1. CH2C(N)NH(ads) → CH2C(N)N(ads) + H(ads) on NiSi(111) with mixed Ni/Si termination: r2SCAN+rVV10//rev-vdW-DF2 (remark: the same calculation in rev-vdW-DF2 missed its lab check; the surface itself rearranges) activation barrier from the adsorbed reactant 1.41 eV